DFT results

elpasolite Cs2NaSmCl6 | r2SCAN+rVV10 | per-atom electron population of the occupied Cs(5p) states: 6.0 | VBM-referenced center of mass of the occupied Cs 5p partial DOS: -5.85 eV | per-atom electron population of the occupied Sm(5d) states: 1.7 | per-atom electron population of the occupied Cl(3p) states: 5.6 | VBM-referenced center of mass of the occupied Cl 3p partial DOS: -0.92 eV
orthorhombic Hf3NbGa2 (space group Cmmm, no. 65) | r²SCAN | per-atom electron population of the occupied Ga(4p) states: 2.4 | occupied Ga 4p band centre relative to EF: -2.38 eV
Mg3IrZn8 (space group R3m) | r²SCAN | per-atom electron population of the occupied Ir(5d) states: 8.6 | occupied Ir 5d band centre relative to EF: -2.37 eV | per-atom electron population of the occupied Zn(3d) states: 10 | occupied Zn 3d band centre relative to EF: -8.08 eV
(H5O2)2(SeO4) (space group P-421c) | r2SCAN+rVV10 | per-atom electron population of the occupied H(1s) states: 0.4 | VBM-referenced center of mass of the occupied H 1s partial DOS: -6.75 eV | per-atom electron population of the occupied Se(4p) states: 1.4 | VBM-referenced center of mass of the occupied Se 4p partial DOS: -4.65 eV | per-atom electron population of the occupied O(2p) states: 4.9 | VBM-referenced center of mass of the occupied O 2p partial DOS: -2.73 eV